Formula & Space group & System & Theory & Remark & Result \\
\hline
the reaction Ta(N(CH3)2)5(NH2)* → Ta(N(CH3)2)5* + NH2* on N-terminated ε-TaN(10-11) & - & - & RPBE//rev-vdW-DF2 & - & activation barrier from the adsorbed reactant 0.66 eV \\
thermal ALD of iridium on the Ir(211) surface by sequential exposure to dicarbonyl(cyclopentadienyl)iridium(I) and CH$_3$OH & - & doses: 10 Pa for 2 s then 100 Pa for 10 s, with 5 s purges & a mean-field microkinetic model on RPBE//rev-vdW-DF2 (worse than guessing on published processes) & this model missed its lab check; every site acts as a step edge in the model; the precursor already loosens a ligand as it lands; the model has no sink for the precursor's carbon, so any that stays limits growth; no growth of Ir, with solid C favoured; that may be false, as this functional puts deposition too far uphill & net Ir growth per cycle (200 °C) 0.00 atoms/nm²; net Ir growth per cycle (300 °C) 0.00 atoms/nm²; net Ir growth per cycle (400 °C) 0.00 atoms/nm² \\
aqueous cleavage of the Sn-O bond of Sn(OH)3-OIn(OH)2(H2O) (a cluster model of an oxide of In, Ga, Zn or Sn, such as IGZO or ITO) by F⁻ & - & 3 further explicit waters, etchant at 1 mol/L, a path on which the metal first binds the new group & ωB97M-V/C-PCM//B3LYP-D4 & this method missed its lab check; the change with temperature is unreliable; the metal has fewer neighbors than in many solids, so may react far more easily than its film; the metal may hold too few waters; ωB97M-V's barriers on metals are below measured ones; forms with a further bridge, which can be much lower, were left out & log10 of the Eyring rate per bond in s⁻¹ (80 °C, 1 mol/L of etchant) 5.9 \\
Ge(100)-(2×1), with one H on each dimer atom & - & band of the skeletal bend at N bonded to two C and Hf (mixed with the skeletal bend at Hf bonded to Ge and three N; N-C stretch of CH3 bonded to N; the highest in wavenumber of 3 such; one mode per cell) at the reacting site after the step Ge-H* + Hf(NEtMe)4 → Ge-Hf(NEtMe)3* + HNEtMe, 1.3 nm² cell & rev-vdW-DF2 & the product may have lower forms & harmonic wavenumber 1113 cm-1 \\
Si$_{0.5}$Ge$_{0.5}$(100)-(2×1) slab whose dimer atoms each carry one H & - & O atom (in C2H2F3O2; bonded to C, and to Si of the surface) of reacted CF3COOH (turned into C2H2F3O2 (with H from the slab, on Si)), coverage 0.82 per nm² & r²SCAN ΔSCF on r²SCAN+rVV10 geometries & one random arrangement of the alloy; other products may be lower & core-level O 1s binding energy (from the vacuum level of the adsorbate-free surface, calibrated to one measured line) 536.87 eV \\
amorphous In-Ga-Zn-O (In:Ga:Zn = 1:1:4) & - & interstitial H (charge 0; as H on metal; nearest metals Zn at 1.7 Å, In at 2.0 Å, Zn at 2.7 Å, In at 2.8 Å and Zn at 3.2 Å) & LAK on r²SCAN geometries & not checked against measurements; a learned potential made the glass; the structure isn't a minimum in HSE06; this form is never the stable one in HSE06 & standard deviation of the whole ESR pattern from In, Ga and H hyperfine splittings 22.0 mT; standard deviation of the whole ESR pattern from In, Ga and H hyperfine splittings (without the nucleus that adds most) 9.2 mT; participation ratio of the spin (as a share of a cell of about 160 atoms) 0.101 \\
HfO2 & Pca21 & Ta on Hf's site, net spin 0 μB at charge +1 and 1 μB at charge 0 & HSE06 & such barriers missed their lab check, and real ones can be far lower & Marcus capture barrier (electron capture at charge +1) 0.07 eV \\
4H-SiC & P6$_3$mc, #186 & complex formed by a missing Si atom and an As-for-Si substitution, 4H polytype, charge -2, spin 1/2, on the quasi-cubic site of Si and the quasi-cubic site of Si, about C1 symmetry, nucleus: Si with 4 C at 1.83 to 1.91 Å, 1.83 Å from the atom with the most spin & DD-PBE0 on HSE06 geometries & the isotropic part lacks core polarization & isotropic ²⁹Si hyperfine coupling a 27.9 MHz; axial ²⁹Si hyperfine coupling b (A∥ = a + 2b) 0.55 MHz \\
amorphous In-Ga-Zn-O (In:Ga:Zn = 3:1:2) & - & O atom (bonded to 3 In and 1 Zn; 3.40 Å from the defect) at an O vacancy (charge +2; the missing O was bonded to 2 In and 1 Zn; nearest metals Zn at 2.0 Å, In at 2.3 Å, In at 2.6 Å, Ga at 3.2 Å and Zn at 3.3 Å) & LAK on r²SCAN geometries & such values missed their lab check; a learned potential made the glass & quadrupole coupling C_Q of ¹⁷O -1.06 MHz \\
isolated neutral Rh–Rh atom pair & - & lowest electronic state found, spin-unrestricted & scalar-relativistic r²SCAN & - & expectation value of S² (0.35 Å apart) 6.00; expectation value of S² (0.4 Å apart) 2.02; expectation value of S² (0.45 Å apart) 2.02; expectation value of S² (0.5 Å apart) 6.02; expectation value of S² (0.6 Å apart) 2.67; expectation value of S² (0.7 Å apart) 2.14 \\
NH$_3$* + F* → NH$_2$* + HF* on Mo(321) & - & - & r²SCAN+rVV10//rev-vdW-DF2 & the same calculation in rev-vdW-DF2 missed its lab check & activation barrier from the separately adsorbed reactants 1.20 eV \\
breaking of the Si–N bond by an aqueous HF$_2$⁻ ion in a Si(NHSiH$_3$)(OSiH$_3$)(OH)-NHSiH$_3$ cluster representing silicon oxynitride & - & 3 further explicit waters, etchant at 1 mol/L, associative path & LC-ωPBE-D3(BJ)/SMD//B3LYP-D4 & this method missed its lab check; ωB97M-V's Si-N barriers are far below those from measured etch rates & Gibbs energy barrier at 25 °C (largest rise from the reactants or any minimum reached first) 51.0 kJ/mol; log10 of the Eyring rate per bond in s⁻¹ (25 °C, 1 mol/L of etchant) 3.9 \\
an isolated pair of neutral V and Tl atoms & - & lowest electronic state found, relative to the separate atoms & scalar-relativistic Hartree-Fock & not checked against measurements & interaction energy (0.3 Å apart) 10370.0 eV; interaction energy (0.35 Å apart) 6926.1 eV; interaction energy (0.4 Å apart) 4732.4 eV; interaction energy (0.45 Å apart) 3340.6 eV; interaction energy (0.5 Å apart) 2429.8 eV; interaction energy (0.6 Å apart) 1349.8 eV \\
Nb & Im-3m, #229 & isolated [111] nanowire with a diameter of 0.57 nm, made, 4 atoms per repeat, 300 K, current along the wire & r2SCAN & not checked against measurements; magnetic here, unlike the bulk, perhaps spuriously & ballistic conductance (Fermi level shifted by -0.2 eV) 3.83 G₀; ballistic conductance (Fermi level shifted by -0.1 eV) 3.51 G₀; ballistic conductance (Fermi level shifted by +0.1 eV) 4.27 G₀; ballistic conductance (Fermi level shifted by +0.2 eV) 5.13 G₀ \\
BF$_3$/Si(100)-p(2×2), clean surface with buckled dimers & - & coverage 0.85 per nm², intact & RPBE-D3//r²SCAN+rVV10 & the same calculation in r2SCAN+rVV10 missed its lab check; at best metastable, as a reacted form is lower in r2SCAN+rVV10 & adsorption energy (negative if bound) -0.21 eV \\
the gas-phase dissociative electron attachment e⁻ + HfOI2 → HfI2 + O⁻ & - & - & CCSD(T)//ωB97X-D3(BJ) & not checked against measurements & thermochemical threshold energy at 0 K 6.09 eV \\
amorphous In-Ga-Zn-O (In:Ga:Zn = 2:2:1) & - & O atom (of a hydroxyl; neighbours In at 2.20 Å (which has 5 O), In at 2.32 Å (4 O), In at 2.33 Å (6 O); H at 1.021 Å; 1.02 Å from the defect) at interstitial H (charge -1; as a hydroxyl; nearest metals In at 2.5 Å, In at 2.7 Å, Ga at 2.8 Å, In at 2.8 Å and In at 2.9 Å) & HSE06 on r²SCAN geometries & such values missed their lab check; a learned potential made the glass; metals trap two of the electrons, and in HSE06 such forms are almost never as stable as charge +1; the sign means little, as η is near 1 & quadrupole coupling C_Q of ¹⁷O 3.11 MHz; field-gradient asymmetry η 0.90 \\
near-interfacial V_Si center in a Si$_3$N$_4$-on-Si(001) stack & - & 5.5 Å into the Si from interface 2, at a site bonded to 4 Si & TASK & one site in one model; shallow levels aren't counted & stable charge with the Fermi level at the VBM of Si 0.00 e; stable charge with the Fermi level at the CBM of Si -1 e \\
amorphous TiO$_2$ with 4.1 OH/nm² & - & reaction O-H* + Mo(PhEt)2 → O-Mo(PhEt)(PhEt·H)* (Mo(PhEt)2 = bis(ethylbenzene)molybdenum), 1.46 nm² cell, gas at 10 Pa & transition-state theory on HSE06-D3(BJ)//r²SCAN+rVV10 & r2SCAN+rVV10 missed its lab check on sticking probabilities; a lower path may exist; a spin crossing wasn't calculated; a structure isn't fully relaxed; its electronic state is in doubt; one patch of a glass that a learned potential made; the path was followed in a higher electronic state & log10 of the reverse rate constant in s⁻¹ (250 °C) 1.4 \\
fluorine incorporated in place of oxygen in an amorphous oxide of In, Ga and Zn in the atomic ratio 1:3:2 & - & - & HISS & a learned potential made the glass; not checked against measurements; some of its traps are shallow in r2SCAN, and may ionise in a larger cell & standard deviation over sites of the transition level (+1/-1) 0.19 eV \\
reaction CH3C(CH2)CHC(CH3)CH2O* → dmpd* + O* on Ru(10-11) & - & dmpd: 2,4-dimethylpentadienyl & rev-vdW-DF2 & this method missed its lab check & activation barrier from the adsorbed reactant 0.64 eV \\
an adlayer of dmap on Ni/Si-terminated NiSi(111) & - & 1.16 nm² cell, dmap: 1-dimethylamino-2-propoxide & rev-vdW-DF2 & - & work function (0.9 per nm²) 3.61 eV; mean Bader charge per adsorbate (0.9 per nm²) -0.78 e; work function (1.7 per nm²) 3.17 eV; mean Bader charge per adsorbate (1.7 per nm²) -0.77 e; work function (2.6 per nm²) 3.15 eV; mean Bader charge per adsorbate (2.6 per nm²) -0.81 e \\
GaN & - & complex formed by a missing N atom and an O-for-N substitution, charge 0, atom: N with 4 Ga at 1.93 to 1.97 Å, 3.2 Å from the defect & PBEsol ΔSCF on r²SCAN geometries & such values missed their lab check & core-level N 1s binding-energy shift (relative to the perfect crystal) -0.27 eV \\
product complex that precedes separation into MoOBr$_2$ and Si(O)(OSiH$_3$)$_3$ in the vapor-phase MoO$_2$Br$_2$ + Si(OSiH$_3$)$_3$ reaction & - & doublet; second reactant: a molecular model of an E′ centre, which is a threefold Si with an unpaired electron; surface modeled: silica & ωB97X-D3(BJ) & - & Mo-O distance (bond that the reaction breaks) 1.95 Å; Mo-O Mayer bond order (bond that the reaction breaks) 0.76; Si-O distance (bond that the reaction forms) 1.62 Å; Si-O Mayer bond order (bond that the reaction forms) 1.28 \\
H$_2$S adsorbed on a clean amorphous Al$_2$O$_3$ surface & - & coverage 0.90 per nm², reacted: split into SH (on Al) and H (on O), 1 S-H bond opened & rev-vdW-DF2//r²SCAN+rVV10 & not checked against measurements; one small patch, and a learned potential made the glass; other products may be lower & reactive adsorption energy from the gas (negative if exothermic) -1.60 eV \\
adsorbed CNH on Sc–Si-terminated ScSi(010) (lattice constants ordered c < a < b) & - & - & rev-vdW-DF2 & this method missed its lab check & formation energy (against CH4(g), NH3(g) and H2(g)) 1.42 eV \\
low quartz (SiO$_2$) & - & complex formed by a Mg-for-Si substitution and an As-for-Si substitution, charge 0, spin 1/2, about C1 symmetry, nucleus: O with 1 Si at 1.61 Å and 1 Mg at 1.90 Å, with the most spin & r²SCAN on HSE06 geometries & HSE06, which gave the structure, may spread the hole too far & quadrupole coupling eQVzz/h of ¹⁷O -8.39 MHz; net spin on the atom (in its Voronoi cell) 0.526 electrons \\
gaseous CBr2⁺ & - & doublet, cation of: dibromomethylene & ωB97X-D3(BJ) & - & zero-point energy 0.117 eV \\
CCHCHCCHC* → CHCCHCHC* + C* on N-precovered Rh(111) (4.0 N/nm²) & - & 1.01 nm² cell & RPBE//rev-vdW-DF2 & not checked against measurements; the layer rearranges into a higher form than its reference, and a lower one may exist & reaction energy (each species adsorbed separately) 0.02 eV \\
AlAs & F-43m, #216 & 1/6[11-2](111) slip, in the glide set, under 3% compressive strain along the plane's normal, counting the work against that constant stress & r2SCAN & - & slip vector length 2.318 Å \\
C2/m β-Ga$_2$O$_3$ with 4.17% In-for-Ga substitution (1.6×10²¹ dopants per cm³) & - & periodic array of neutral dopants, site beside 6 O, at the undoped r2SCAN lattice, site symmetry m, no spin-orbit coupling & LAK on r²SCAN geometries & not checked against measurements & shift of the valence band edge on doping (aligned at the host's cores) -0.013 eV; spectral weight kept by the valence band edge 97 %; share of the valence band edge on In 0.4 %; shift of the conduction band edge on doping (aligned at the host's cores) 0.021 eV; spectral weight kept by the conduction band edge 99 %; share of the conduction band edge on In 3.5 % \\
bare NiAl(110) & - & Sn atom (bonded to 4 N, and to Ni of the surface) of intact adsorbed Sn(NMe2)4, coverage 1.08 per nm² & r²SCAN ΔSCF on r²SCAN+rVV10 geometries & not checked against measurements; partly dissociated, with a bond stretched by over 18% & core-level Sn 3d5/2 binding-energy shift (relative to Sn bonded to 4 N in gaseous Sn(NMe2)4, after adding the adsorbate-free surface's work function) -0.79 eV; initial-state part of the Sn 3d5/2 shift (relative to Sn bonded to 4 N in gaseous Sn(NMe2)4, after adding the adsorbate-free surface's work function) 1.59 eV; final-state (screening) part of the Sn 3d5/2 shift (relative to Sn bonded to 4 N in gaseous Sn(NMe2)4, after adding the adsorbate-free surface's work function) -2.38 eV \\